We ran r2SCAN molecular dynamics on a lattice O atom given an initial recoil energy in InGaZnO4 (layered, Ga/Zn ordered, cell edges b < a < c, bound to 1 Ga and 3 In, 182 atoms in the cell, 0 K, PKA direction some 3° off [100] (62° from the nearest bond direction), aimed 0.9 Å wide of the In atom 3.9 Å ahead) (remark: may be off, as a trajectory didn't conserve energy well) and found that its peak kinetic energy of the most energetic secondary recoil for a primary recoil of 14.3 eV is 1.0 eV.
We ran r2SCAN molecular dynamics on a recoiling Al atom in AlN (P63mc) (wurtzite structure, bonded to 4 N, 192-atom cell at 0 K, kicked about 3° off [10-10], 59° from pointing at a bonded neighbour, on a line that passes 0.5 Å from the N atom 3.6 Å ahead) and found that its peak kinetic energy of the most energetic secondary recoil for a primary recoil of 35.7 eV is 5.4 eV, its peak kinetic energy of the most energetic secondary recoil for a primary recoil of 42.8 eV is 8.2 eV, its peak kinetic energy of the most energetic secondary recoil for a primary recoil of 51.4 eV is 11.8 eV, its peak kinetic energy of the most energetic secondary recoil for a primary recoil of 61.6 eV is 16.4 eV, its peak kinetic energy of the most energetic secondary recoil for a primary recoil of 74 eV is 22.3 eV and its peak kinetic energy of the most energetic secondary recoil for a primary recoil of 88.7 eV is 29.1 eV.